{"compound": "clean amorphous InGaZnO4", "system": "In atom (bonded to 3 C, and to O of the surface) of intact adsorbed InEt3, coverage = 0.86/nm2", "method": "r²SCAN on r²SCAN+rVV10 geometries", "remark": "one small patch, and a learned potential made the glass; at best metastable, as a reacted form is lower", "ground-state QTAIM charge of In [e]": 1.26, "QTAIM charge of In in the presence of the core hole, including the hole's charge [e]": 1.59, "Bader electrons gained by the adsorbate upon core-hole creation (overestimates the charge transfer)": 0.20}
{"compound": "indium phosphide", "system": "S atom occupying a P lattice site (S_{P}), charge +1, atom: In with 3 P at 2.54 Å and 1 S at 2.65 Å, 2.6 Å from the defect", "method": "r2SCAN", "In Bader charge q (ground state) [e]": 0.88, "Δq_Bader(In) relative to the pristine bulk [e]": 0.06}
{"compound": "bixbyite In2O3", "space_group": "Ia-3", "system": "C on O's site next to F on O's site, charge +1", "method": "r2SCAN", "net Bader charge of one indium atom located 3.4 Å from the centre of the defect [e]": 1.95, "net Bader charge of one oxygen atom located 3.5 Å from the centre of the defect [e]": -1.28, "net Bader charge of one indium atom located 3.6 Å from the center of the defect, for the lower-valued of 2 kinds of site there [e]": 1.72, "partial charge q from Bader analysis of one In atom 3.6 Å away from the defect center, the higher in signed value of 2 types there [e]": 1.87, "net Bader charge of one indium atom located 3.7 Å from the centre of the defect [e]": 1.93, "net Bader charge of one oxygen atom located 3.9 Å from the centre of the defect [e]": -1.28}
{"compound": "CuAu-I ordered InGaAs2", "space_group": "P-4m2", "system": "In on As's site, In and Ga in alternate (001) planes (the real alloy is mostly random), charge 0, atom: In with 2 Ga at 2.53 Å and 2 In at 2.86 Å, part of the defect", "method": "r2SCAN", "In Bader charge q (ground state) [e]": 0.04, "Δq_Bader(In) relative to the pristine bulk [e]": -0.67}
{"compound": "Ru", "space_group": "P63/mmc", "system": "In on Ru's site at the I1 stacking fault on (0001)", "method": "r2SCAN", "Bader charge of In at the site nearest the fault plane [e]": 0.56, "d_min(In–X) at the site nearest the fault plane, X = any neighboring atom [Å]": 2.74, "Bader charge of In far from the fault [e]": 0.58, "nearest-neighbor distance of In far from the fault [Å]": 2.718, "V_rel (far from the fault) [Å³]": 5.8}
{"compound": "hydroxylated (0001) surface of wurtzite ZnO with 5.6 bridging OH groups per nm²", "system": "In atom (in C2H6In; bonded to 2 C, and to 2 O of the surface) of reacted InMe3 (split into C2H6In (on O) and CH3 (on Zn)), coverage = 0.92/nm2", "method": "r²SCAN on r²SCAN+rVV10 geometries", "remark": "the slab has an unscreened polarization field; other products may be lower", "ground-state QTAIM charge of In [e]": 1.48, "QTAIM charge of In in the presence of the core hole, including the hole's charge [e]": 1.88, "Bader electrons gained by the adsorbate upon core-hole creation (overestimates the charge transfer)": 0.25}